Simulation summary

We ran rev-vdW-DF2 on the band of the bend of OH bonded to Si (the higher in wavenumber of 2 such; one mode per cell) at the reacting site before the step Hf-O-H* + AlMe3 → Hf-O-AlMe2* + CH4 (earlier: HfCl4 binds at O-H and loses Cl as HCl, then H2O replaces the grafted group's Cl with OH, releasing HCl (three times)) on α-cristobalite SiO2(101) with a single-silanol density of 4.9 nm⁻² (1.6 nm² cell) (remark: not checked against measurements) and found that its infrared intensity (per cell, field normal to the surface) is 31 km/mol.

When the band of the antisymmetric N-C stretch of CH3 bonded to N (one mode per cell) at the reacting site after the step N-Hf(NH2)(NMe2)2* + NH3 → N-Hf(NH2)2(NMe2)* + HNMe2 (earlier: Hf(NMe2)4 binds at N-H and loses NMe2 as HNMe2, then NH3 replaces the grafted group's NMe2 with NH2, releasing HNMe2) on β-Si3N4(0001) with 6.0 NH2/nm² and 6.0 NH/nm² (1.5 nm² cell) is calculated with DFT (PBEsol) (remark: not checked against measurements; another conformer than in r2SCAN+rVV10; the product may have lower forms), the infrared intensity (per cell, field normal to the surface) is 0.1 km/mol.

We ran DFT (PBEsol) on the band of the Si-H stretch of SiH bonded to Ge and two Si (one mode per cell) at the reacting site after the step GeH4(g) → GeH3* + H* (at two bonded surface atoms (bare Ge and bare Ge)) on Si(110) with adsorbed H covering the rest of the surface (1.3 nm² cell) (remark: not checked against measurements; the product may have lower forms; rough, from few k-points) and found that its infrared intensity (per cell, summed over both in-plane directions) is 64 km/mol.

We ran r2SCAN+rVV10 on the band of the antisymmetric Zn-O stretch of O bonded to Hf and two Zn (one mode per cell) at the reacting site before the step O-H* + O-HfCl3* → (O)2HfCl2* + HCl (earlier: HfCl4 binds at O-H and loses Cl as HCl) on amorphous InGaZnO4 with 6.9 OH/nm² (1.2 nm² cell) (remark: not checked against measurements; one small patch, and a learned potential made the glass; less sure, as it couples to atoms that were held) and found that its infrared intensity (per cell, field normal to the surface) is 0.8 km/mol.

We ran DFT (PBEsol) on the band of the O-H stretch of OH bonded to two Al (the lower in wavenumber of 2 such; one mode per cell) at the reacting site before the step O-H* + Si(nPr)Cl3 → O-Si(nPr)Cl2* + HCl on hydroxylated α-Al2O3(0001), with 15.3 bridging OH per nm² (1.4 nm² cell) (remark: not checked against measurements) and found that its infrared intensity (per cell, field normal to the surface) is 6.7 km/mol.

We ran rev-vdW-DF2 on the band of the Mo-O stretch of O bonded to Mo (one mode per cell) at the reacting site after the step MoO2Cl* → MoO2* + Cl* (earlier: MoO2Cl2 dissociates at its bond to Cl) on bare Ru(0001) (1.0 nm² cell) (remark: not checked against measurements; the product may have lower forms) and found that its infrared intensity (per cell, field normal to the surface) is 72 km/mol.